| Compound | Symmetry | System | Theory | Remark | Principal ¹¹B hyperfine coupling constant of smallest magnitude [MHz] | ¹¹B principal hyperfine component A2 (intermediate in magnitude) [MHz] | Principal ¹¹B hyperfine coupling constant with the largest absolute value [MHz] | Core-polarization contribution to the ¹¹B isotropic hyperfine coupling constant [MHz] |
|---|---|---|---|---|---|---|---|---|
| h-BN | P6_3/mmc | beryllium substitutional on boron, at the measured lattice, charge 0, spin 1/2, about C2v symmetry, nucleus: B with 3 N at 1.44 to 1.45 Å, 1.44 Å from the atom with the most spin, mean of 2 alike | DFT-HSE06 | in a test radical the isotropic part was over 25% off the all-electron value | -10.9 | -17.2 | -19.7 | 2.62 |